First-principles data

1. aqueous [VO(H2PO4)(H2O)4]⁺ ion, distorted octahedral, doublet, ligand bound by 1 phosphoryl O, protonated at phosphoryl O ×2; ligand, in any protonation state: phosphate: ωB97M-V/SMD//B3LYP-D4 with no outer waters Wiberg bond order from V to the ligand's phosphoryl O 0.48, Wiberg bond order from V to oxo 2.14, lowest Wiberg bond order from V to water 0.14, highest Wiberg bond order from V to water 0.36